Computed values

DFT-PBEsol predicts that Ga5InAs3Sb3 (Cm, No. 8) (strained +2.25% in shear between [100] and [010]) has an energy relative to the unstrained cell of 1.139 meV/atom and a shear stress of 0.615 GPa.
optB88-vdW gives MnCoNi6 (P4/mmm) (+0.8% biaxial strain in the (001) plane) (remark: doubtful: it includes the strain energy of another functional's geometry) an energy relative to the unstrained cell of -2.449 meV/atom.
DFT-PBE predicts that cubic ZrBaO3 (Pm-3m, No. 221) (+2% (110) biaxial strain) has an energy relative to the unstrained cell of 10.71 meV/atom and a mean in-plane stress, positive in tension of 5.443 GPa.
DFT-PBE gives MoWO6 (P21, No. 4) (uniaxial ε_[010] = +3%, ε_⊥ = 0) an energy relative to the unstrained cell of 3.884 meV/atom and a uniaxial stress, positive in tension of 3.168 GPa.
SevenNet-l3i5 (machine-learned potential) predicts that Sn8AuNi (C222, No. 21) (+1% (001) biaxial strain) has an energy relative to the unstrained cell of 0.843 meV/atom and a mean in-plane stress, positive in tension of 0.538 GPa.
revTPSS predicts that Al2ScN3 (P3m1, No. 156) (+1% (0001) biaxial strain) has an energy relative to the unstrained cell of 2.472 meV/atom and a mean in-plane stress, positive in tension of 3.631 GPa.
PET-MAD-S 1.6 (machine-learned potential) gives BiSnInAg9 (P3m1, No. 156) (-1% (0001) biaxial strain) an energy relative to the unstrained cell of 1.112 meV/atom and a mean in-plane stress, positive in tension of -0.943 GPa.
DFT-PBE gives LiCuAg6O4 (C2) (-2% biaxial strain in the (010) plane) (remark: doubtful: the cells may differ in a second way, such as a distortion that only some of them made, so their differences needn't come from the stated change) an energy relative to the unstrained cell of -0.242 meV/atom and a mean in-plane stress, positive in tension of -0.887 GPa.
DFT-PBEsol gives a sheet of GeBi2Te4 (+1.6% biaxial strain in its plane) an energy relative to the unstrained cell of 3.732 meV/atom and a mean in-plane stress, positive in tension of 1.606 N/m.
DFT-PBEsol predicts that alpha-quartz SiO2 (P3221, No. 154) (+1.5% (11-20) biaxial strain) has an energy relative to the unstrained cell of 1.342 meV/atom and a mean in-plane stress, positive in tension of 1.318 GPa.
PET-MAD-S 1.6 (machine-learned potential) gives t-ZrO2 (-2.25% uniaxial strain parallel to [110]) an energy relative to the unstrained cell of 7.410 meV/atom and a uniaxial stress, positive in tension of -9.367 GPa.
PET-OMat-S (machine-learned potential) gives MoW4Nb3 (Cmm2, No. 35) (-1% (001) biaxial strain) an energy relative to the unstrained cell of 3.987 meV/atom and a mean in-plane stress, positive in tension of -3.913 GPa.
DFT-PBE gives TaPb2LaO6 (R-3, No. 148) (strained +2.4% in shear between [11-20] and [0001]) an energy relative to the unstrained cell of 1.344 meV/atom and a shear stress of 1.131 GPa.
PET-MAD-S 1.6 (machine-learned potential) gives Hf2Ta3C5 (C2/m) (-3% uniaxial strain along [010], other dimensions held) an energy relative to the unstrained cell of 21.27 meV/atom and a uniaxial stress, positive in tension of -20.55 GPa.
DFT (LDA) gives Hg6S2Se3Te (P3m1) (-2% biaxial strain in the (0001) plane) an energy relative to the unstrained cell of 6.084 meV/atom and a mean in-plane stress, positive in tension of -1.777 GPa.
MACE-MPA-0 (machine-learned potential) gives Sn2FeNaO6 (C2/c, No. 15) (+1.6% (001) biaxial strain) (remark: not the ground state) an energy relative to the unstrained cell of 2.165 meV/atom and a mean in-plane stress, positive in tension of 1.514 GPa.
GFN1-xTB (tight binding) gives Sn3Ge4C (P3m1) (-2.25% biaxial strain in the (10-10) plane, other dimensions held) (remark: doubtful: the cells may differ in a second way, such as a distortion that only some of them made, so their differences needn't come from the stated change) an energy relative to the unstrained cell of 9.882 meV/atom and a mean in-plane stress, positive in tension of -3.754 GPa.
DFT-r2SCAN predicts that MoP (P63/mmc) (+3% uniaxial strain along [1-100]) has an energy relative to the unstrained cell of 11.39 meV/atom and a uniaxial stress, positive in tension of 8.328 GPa.
CHGNet 0.3.0 (machine-learned potential) gives Bi3SbPO4Cl (Cm) (+2.4% biaxial strain in the (001) plane, other dimensions held) an energy relative to the unstrained cell of 7.673 meV/atom and a mean in-plane stress, positive in tension of 1.989 GPa.
PET-OMat-S (machine-learned potential) gives ScPb2TaO6 (Amm2) (-1% biaxial strain in the (001) plane) an energy relative to the unstrained cell of 2.228 meV/atom and a mean in-plane stress, positive in tension of -2.547 GPa.
rev-vdW-DF2 predicts that WMoTe4 (Cm) (+1.6% uniaxial strain along [010]) has an energy relative to the unstrained cell of 2.221 meV/atom and a uniaxial stress, positive in tension of 1.734 GPa.
DFT (LDA) predicts that a nanosheet of ZrS2 (+2% uniaxial strain along the shortest lattice vector) has an energy relative to the unstrained cell of 3.153 meV/atom and a uniaxial stress, positive in tension of 1.492 N/m.
PBE+rVV10L predicts that ZrSe2 (P-3m1, No. 164) (-4.5% uniaxial strain parallel to [11-20]) has an energy relative to the unstrained cell of 16.86 meV/atom and a uniaxial stress, positive in tension of -4.530 GPa.
MACE-MPA-0 (machine-learned potential) gives Pt4PdNi3Si8 (Pm) (-2.4% biaxial strain in the (001) plane) an energy relative to the unstrained cell of 12.40 meV/atom and a mean in-plane stress, positive in tension of -6.034 GPa.
PET-MAD-S 1.6 (machine-learned potential) gives ZnK3H5 (I4/mcm, No. 140) (ε_biax = +1.5% in the (001) plane, all other strains zero) an energy relative to the unstrained cell of 0.922 meV/atom and a mean in-plane stress, positive in tension of 0.557 GPa.
PET-OMAD-S (machine-learned potential) gives klockmannite CuSe (P63/mmc, No. 194) (+1% uniaxial strain parallel to [0001]) an energy relative to the unstrained cell of 0.773 meV/atom and a uniaxial stress, positive in tension of 1.229 GPa.
SevenNet-l3i5 (machine-learned potential) predicts that GaB3As2Sb2 (P3m1, No. 156) (uniaxial ε_[0001] = +1.6%, ε_⊥ = 0) has an energy relative to the unstrained cell of 2.626 meV/atom and a uniaxial stress, positive in tension of 2.889 GPa.
DFT-PBE predicts that Ga4PAs2Sb (Pm) (-1.2% biaxial strain in the (001) plane) has an energy relative to the unstrained cell of 3.128 meV/atom and a mean in-plane stress, positive in tension of -1.612 GPa.
PET-OMat-S (machine-learned potential) gives NiPt2Pd (Pmmm, No. 47) (-3.6% uniaxial strain parallel to [010]) an energy relative to the unstrained cell of 5.436 meV/atom and a uniaxial stress, positive in tension of -3.095 GPa.
MACE-MPA-0 (machine-learned potential) gives Ga3AlO6 (Cm) (+1% biaxial strain in the (100) plane, other dimensions held) an energy relative to the unstrained cell of 2.368 meV/atom and a mean in-plane stress, positive in tension of 3.522 GPa.
MACE-MPA-0 (machine-learned potential) predicts that RbScCuN2 (P-4m2) (+3.6% shear strain between [100] and [001]) has an energy relative to the unstrained cell of 0.459 meV/atom and a shear stress of 0.201 GPa.
DFT (LDA) gives a nanosheet of ZrNCl (ε_yy = +1.5%, other strain components zero, y in-plane and ⊥ shortest lattice vector) an energy relative to the unstrained cell of 2.091 meV/atom and a uniaxial stress, positive in tension of 2.394 N/m.